Q: What does r²SCAN give for CdSe in P63mc (wurtzite structure, in tension along [0001], other stresses relaxed)?
A: The bond distance r_Cd–Se (bond with the largest elongation, ε$_{tensile}$ = 12.5%) is 2.831 Å, the bond distance r_Cd–Se (bond with the largest elongation, ε$_{tensile}$ = 15%) is 2.915 Å, the bond distance r_Cd–Se (bond with the largest elongation, ε$_{tensile}$ = 16.5%) is 2.981 Å, the bond distance r_Cd–Se (bond with the largest elongation, ε$_{tensile}$ = 17.5%) is 3.028 Å, the bond distance r_Cd–Se (bond with the largest elongation, ε$_{tensile}$ = 18.1%) is 3.074 Å and the bond distance r_Cd–Se (bond with the largest elongation, ε$_{tensile}$ = 18.8%) is 3.118 Å.

Task: estimate the r²SCAN+rVV10 with HSE06 band edges result for a B-for-Al substitution in ordered Ga$_{0.5}$Al$_{0.5}$Sb in P-4m2 (chemically ordered alloy, growth conditions giving the lowest formation energy, Δμ(B) = 0 eV, Δμ(Al) = -0.48 eV with respect to elemental B and Al) (remark: not checked against measurements).
Answer: E$_{form}$ at the VBM (q = 0) 1.41 eV and defect formation energy at mid-gap 1.41 eV

Q: What does PBEsol ΔSCF on HSE06 geometries give for an O atom (bonded to 2 Si at 1.61 to 1.63 Å with an angle of 147°; 3.1 Å from the defect's centre; 1.0 Å into the Si from the interface) at a Si dangling bond (backed by three Si, a model of the Pb1 centre) with B in place of the Si (charge 0; 1.1 Å into the Si from the interface) in a stack of SiO$_2$-on-silicon system with (001) substrate orientation (remark: atoms' shifts narrowly missed their lab check; one small model of the interface; includes this model's interface dipole)?
A: The O 1s binding energy shift relative to the average inside the defect-free amorphous SiO$_2$ is -1.62 eV, the initial-state component of the O 1s binding-energy shift, referenced to the average peak position inside the pristine a-SiO$_2$ is -0.27 eV and the O 1s binding energy shift arising from final-state effects, relative to the average line inside the amorphous SiO$_2$ in the absence of the defect is -1.35 eV.

Task: estimate the DD-r²SCAN result for a pair made of a Nb-for-Sn substitution and a Zn-for-Sn substitution in rutile SnO$_2$ in P4$_2$/mnm (most stable geometry for each charge state) (remark: not checked against measurements).
Answer: acceptor ionization energy (0/−) 1.55 eV, pressure coefficient of the (0/-1) transition level relative to the valence band maximum -3 meV/GPa and d(E$_C$ − E$_T$)/dp, 0/-1 level 57 meV/GPa

Q: What does r²SCAN+rVV10 give for the band of the bend of OH bonded to Hf and Si (the lower in wavenumber of 2 such; one mode per cell) at the reacting site before the step Hf-O-H* + SiH(NMe2)3 → Hf-O-SiH(NMe2)2* + HNMe2 (earlier: HfCl4 binds at O-H and loses Cl as HCl, then H2O replaces the grafted group's Cl with OH, releasing HCl (three times)) on α-cristobalite SiO$_2$(101) with a single-silanol density of 4.9 nm⁻² (slab model with a cell area of 1.6 nm²) (remark: such values missed their lab check in r2SCAN+rVV10; less sure, as it couples to atoms that were held)?
A: The ν̃_harm is 521 cm⁻¹.

Task: estimate the rev-vdW-DF2 result for MoO(OH)Br$_2$(ads) → MoO$_2$Br$_2$(ads) + H(ads) on Si-terminated Mo$_5$Si$_3$(110) (remark: this method puts whole depositions too far uphill).
Answer: ΔE$_{rxn}$ (species adsorbed separately) 0.09 eV

Task: estimate the TASK result for an O vacancy near the Al$_2$O$_3$/Ga-terminated GaAs(001) interface (0.1 Å into the amorphous Al2O3 from interface 1, the upper cation-terminated (001) face of GaAs against Al2O3) (remark: one site in one model; a metastable level in HSE06; includes a wider rearrangement of the stack; the same calculation in HSE06 missed its lab check).
Answer: Fermi level position above the GaAs VBM where the stable charge state changes between +1 and 0 0.93 eV

Task: estimate the PBEsol ΔSCF on r²SCAN+rVV10 geometries result for a C atom (bonded to H, O and 2 C) of intact adsorbed AlMe2(OiPr) on F-terminated m-HfO$_2$(-111) (18.3 F nm⁻²) (surface coverage 0.76 nm⁻²) (remark: its lab check passed, but had no case like this; the surface is metastable, as it has a lower form; a bond of the surface opens).
Answer: C 1s binding energy (referenced to the vacuum level of the adsorbate-free surface, calibrated to one measured line) 293.74 eV

Q: What does r²SCAN on HSE06 geometries give for a pair made of a S-for-N substitution and a Ti-for-Al substitution in wurtzite AlN (charge 0, spin 1, about C3v symmetry, nucleus: Ti with 4 N at 2.04 to 2.42 Å and 1 S at 2.35 Å, part of the defect and with the most spin) (remark: not checked against measurements)?
A: The nuclear quadrupole coupling constant C$_Q$ of ⁴⁷Ti is 1.09 MHz.

Q: What does harmonic transition-state theory on rev-vdW-DF2 give for the reaction Ru(CH2CHCHCH2)(PhEt)* → Ru(CH2CHCHCH2)* + PhEt* on Ru(0001) precovered with 7.5 CO per nm² (1.59 nm² cell, PhEt: ethylbenzene) (remark: this method missed its lab check on clean surfaces' barriers; may be too fast, as any rise to the separated fragments isn't counted)?
A: The log₁₀ of the reaction probability per gas-surface collision at 300 °C, without blocking by the layer is 0.0.

Task: estimate the binary-encounter-Bethe (BEB) theory on G0W0 levels//ωB97X-D3(BJ) result for gaseous MoF5(hmds) (name: (bis(trimethylsilyl)amido)pentafluoromolybdenum) (remark: not checked against measurements).
Answer: electron-impact total ionization cross section (TICS) at 100 eV 35.7 Å², electron-impact total ionization cross section (TICS) at 200 eV 29.6 Å², electron-impact total ionization cross section (TICS) at 500 eV 18.1 Å² and electron-impact total ionization cross section (TICS) at 1000 eV 11.1 Å²

Task: estimate the LAK with a full core hole on r²SCAN geometries result for an O atom (neighbours Ga at 1.81 Å (which has 4 O), Zn at 1.90 Å (4 O), Zn at 2.00 Å (3 O); 3.02 Å from the defect) at an O vacancy (charge 0; the missing O was bonded to 2 In, 1 Ga and 1 Zn; nearest metals Zn at 1.4 Å, In at 1.8 Å, In at 2.3 Å, Ga at 2.7 Å and Ga at 3.8 Å) in amorphous 2:3:1 indium-gallium-zinc oxide (remark: such values missed their lab check; a learned potential made the glass).
Answer: O K-edge onset energy relative to that of the same atom in the defect-free cell -0.48 eV and defect-induced shift of the same atom's O K-edge absorption centroid 0.04 eV

Q: What does RPBE on r²SCAN geometries give for substitutional phosphorus on an ruthenium site in a-Ru$_{50}$Ta$_{50}$ (site-averaged) (remark: not checked against measurements; a learned potential made the glass; only 2 sites gave a value; sites were chosen for an easy hop of the host's atom)?
A: The attractive interaction energy with a neighbouring Ru vacancy (negative if repulsive) is 0.10 eV and the migration barrier into a neighboring Ru vacancy is 0.56 eV.

Q: What does RPBE//rev-vdW-DF2 give for the reaction Si3H8* → SiH3SiH2* + SiH3* on Ru/Si-terminated CsCl-type RuSi(110) precovered with 7.2 Cl per nm² (0.97 nm² cell) (remark: not checked against measurements; the surface itself rearranges; the layer rearranges into a higher form than its reference, and a lower one may exist; it may split as it lands; an adsorbate has partly split)?
A: The ΔE$_{rxn}$ (species adsorbed separately) is 0.42 eV.

Q: What does LAK on r²SCAN geometries give for an In atom (bonded to 6 O; 3.41 Å from the defect) at interstitial H (charge -1; as a hydroxyl; nearest metals Zn at 2.4 Å, In at 2.6 Å, Ga at 2.6 Å, In at 2.7 Å and In at 2.9 Å) in amorphous 3:1:1 indium-gallium-zinc oxide (remark: such values missed their lab check, which had only other elements; a learned potential made the glass; metals trap two of the electrons, and in HSE06 such forms are almost never as stable as charge +1; includes a lasting rearrangement of the glass)?
A: The nuclear quadrupole interaction constant C_Q(¹¹⁵In) is 337 MHz.

Q: What does HISS + one-dimensional multiphonon theory with HSE06 coupling give for interstitial Ta in β-Si$_3$N$_4$ in P6$_3$/m (spin magnetic moments of 2 and 1 μB in charge states +1 and 0, respectively) (remark: other routes probably dominate; such values missed their lab check badly, and real capture can be far faster)?
A: The direct non-radiative multiphonon capture cross-section for electrons at 300 K, defect initially in charge state +1 is 5.8e-24 cm².